Computed values

SnGeBi2Se5 in R3m, rhombohedral
functional: DFT-LDA
frequency of the lowest Γ-point optical mode (negative values denote imaginary frequencies): 27.51 1/cm